DFT results

MgBe2N2 (10-11) with an Al (100) overlayer | r²SCAN+rVV10 | smallest cross-interface atomic separation 2.05 angstrom | interface dipole barrier 1.75 eV
I4/mmm In(101) on Pnma BeAl2O4(100), fit 3 | r²SCAN+rVV10 | smallest cross-interface atomic separation 2.34 angstrom | interface dipole barrier 0.553 eV
Fm-3m Ag(111) on Fm-3m CaO(100) | r²SCAN+rVV10 | smallest cross-interface atomic separation 2.61 angstrom | interface dipole barrier 1.66 eV
I4/mmm VNi3(001) on P4mm BaTiO3(100) | r²SCAN+rVV10 | smallest cross-interface atomic separation 1.89 angstrom | interface dipole barrier 0.559 eV
LiTaO3 (11-20) with a Pd (100) overlayer | r²SCAN+rVV10 | smallest cross-interface atomic separation 2.04 angstrom | interface dipole barrier 0.312 eV
Fm-3m Au(100) on P-3m1 SrMg2Sb2(10-11), fit 4 | r²SCAN+rVV10 | smallest cross-interface atomic separation 2.63 angstrom | interface dipole barrier 1.82 eV
CuGaTe2 (103) with a Ti2AlN (0001) overlayer | r²SCAN+rVV10 | smallest cross-interface atomic separation 2.57 angstrom | interface dipole barrier 0.334 eV
LaVO4 (001) with a Pt (111) overlayer | r²SCAN+rVV10 | smallest cross-interface atomic separation 2.05 angstrom | interface dipole barrier 0.719 eV
cubic C (111) with a MgCN2 (01-12) overlayer | r²SCAN+rVV10 | smallest cross-interface atomic separation 1.50 angstrom
WO3 (001) with a HoHg (100) overlayer | r²SCAN+rVV10 | smallest cross-interface atomic separation 2.19 angstrom | interface dipole barrier -2.55 eV
Pm-3m FeNi3(100) on P4/mbm RbAlF4(001) | r²SCAN+rVV10 | smallest cross-interface atomic separation 3.56 angstrom | interface dipole barrier 0.370 eV
F-43m TiPtGe(110) on Ia-3d Y3Al5O12(110) | r²SCAN+rVV10 | smallest cross-interface atomic separation 1.78 angstrom
LaAsTe (001) with an Er (10-10) overlayer | r²SCAN+rVV10 | smallest cross-interface atomic separation 2.97 angstrom | interface dipole barrier -0.0624 eV
La2O2Se (0001) with a NbB2 (0001) overlayer | r²SCAN+rVV10 | smallest cross-interface atomic separation 2.15 angstrom | interface dipole barrier 2.42 eV
Si (111) with a Ba3Nb2O8 (0001) overlayer | r²SCAN+rVV10 | smallest cross-interface atomic separation 3.47 angstrom
SiO2 (101) (P41212) with a PdF4 (100) overlayer | r²SCAN+rVV10 | smallest cross-interface atomic separation 1.57 angstrom | interface dipole barrier -0.630 eV
HfSiO4 (110) with a cubic NbN (100) overlayer | r²SCAN+rVV10 | smallest cross-interface atomic separation 2.13 angstrom | interface dipole barrier -0.708 eV
Pm-3m TiIr3(110) on Fdd2 Au2O3(010) | r²SCAN+rVV10 | smallest cross-interface atomic separation 1.75 angstrom | interface dipole barrier -2.01 eV
LaSeF (0001) with a Hf (0001) overlayer | r²SCAN+rVV10 | smallest cross-interface atomic separation 2.57 angstrom | interface dipole barrier -0.00953 eV
AgAlTe2 (101) with a PtIn2 (110) overlayer | r²SCAN+rVV10 | smallest cross-interface atomic separation 2.41 angstrom | interface dipole barrier -0.208 eV
ZnGa2Te4 (100) with a TaMoN (001) overlayer | r²SCAN+rVV10 | smallest cross-interface atomic separation 2.83 angstrom | interface dipole barrier -2.84 eV
polar orthorhombic ZrO2 (100) with an AlTi4N3 (0001) overlayer, fit 4 | r²SCAN+rVV10 | smallest cross-interface atomic separation 1.99 angstrom | interface dipole barrier 0.961 eV
LaVO4 (001) with a LiPb (10-11) overlayer | r²SCAN+rVV10 | smallest cross-interface atomic separation 1.88 angstrom | interface dipole barrier -1.21 eV
Ni3Se2 (11-20) with a hexagonal La (0001) overlayer | r²SCAN+rVV10 | smallest cross-interface atomic separation 2.46 angstrom | ΔΦ (La relative to Ni3Se2) -1.20 eV